First-principles data

NiAl (Pm-3m), in tension along [221], other stresses relaxed
functional: DFT-r2SCAN
remark: past the first instability in r2SCAN
d(Ni–Al) of the most stretched bond at tensile strain ε = 10%: 2.689 Å
d(Ni–Al) of the most stretched bond at tensile strain ε = 12.5%: 2.746 Å
d(Ni–Al) of the most stretched bond at tensile strain ε = 15%: 2.805 Å
d(Ni–Al) of the most stretched bond at tensile strain ε = 17.5%: 2.864 Å
d(Ni–Al) of the most stretched bond at tensile strain ε = 20%: 2.926 Å
d(Ni–Al) of the most stretched bond at tensile strain ε = 22.5%: 2.988 Å